According to BEEF-vdW on rev-vdW-DF2 geometries, an ordered monolayer of the alcohol C8H18O (R-OH → RO* + ½ H2, R = octyl) on bare Cu(111) (4.55 molecules per nm², 1 per cell) (remark: not checked against measurements) has a SAM formation energy per molecule vs the unfunctionalized surface and gas-phase precursor (negative if exothermic) of -0.36 eV and a substrate workfunction (WF) before SAM deposition of 4.98 eV.
According to BEEF-vdW on rev-vdW-DF2 geometries, an ordered monolayer of the thiol C6H6S (R-SH → RS* + H*, R = phenyl, H* on a surface anion) on bare monoclinic HfO2(001) (2.53 molecules per nm², 2 per cell) (remark: not checked against measurements; includes a rearrangement of the surface) has a SAM formation energy per molecule vs the unfunctionalized surface and gas-phase precursor (negative if exothermic) of -1.37 eV.